DFT results

With r2SCAN with spin–orbit coupling, we obtain for holes in Cu2ZnTiS4 (I-42m) (remark: The undoped crystal's own electrons and holes change the coefficient by 10 μV/K or more up to 10¹⁸ per cm³ at 600 K and up to 10¹⁹ at 900 K, and the second set's often at heavier doping and lower temperature too. Those values, of which some even have their sign reversed, hang on the gap, and on giving electrons and holes the same relaxation time. r2SCAN usually makes a gap too narrow. HSE06 gives these bands a gap of 1.64 eV) a Seebeck coefficient at 900 K and a carrier concentration of 1e+18 cm⁻³ of -98 uV/K, a Seebeck coefficient at 900 K and a carrier concentration of 1e+19 cm⁻³ of 289 uV/K, a Seebeck coefficient at 900 K and a carrier concentration of 1e+20 cm⁻³ of 421 uV/K and a Seebeck coefficient at 900 K and a carrier concentration of 1e+21 cm⁻³ of 231 uV/K. Calculations on holes in polar orthorhombic zirconium dioxide with HSE06 with spin–orbit coupling yield a Seebeck coefficient at 900 K and a carrier concentration of 1e+18 cm⁻³ of 820 uV/K, a Seebeck coefficient at 900 K and a carrier concentration of 1e+19 cm⁻³ of 622 uV/K, a Seebeck coefficient at 900 K and a carrier concentration of 1e+20 cm⁻³ of 425 uV/K and a Seebeck coefficient at 900 K and a carrier concentration of 1e+21 cm⁻³ of 238 uV/K. With DFT (r2SCAN), we obtain for Ca<sub>3</sub>IrO<sub>6</sub> (P2<sub>1</sub>/c) an atomic volume of 13 Å³ per atom. Calculations on the Mo 3d5/2 core level of MgInMoO<sub>4</sub> (Imma) with hybrid DFT (HSE06) yield a core-level binding energy referenced to the VBM of 227.43 eV.